- Ag2Ca4IrN2Rh in I4/mmm: SOGGA11 DOS near EF (about ±0.4 eV) 0.396 states/eV per atom, frequency of the highest optical mode at Γ in the computed cell 868.1 cm-1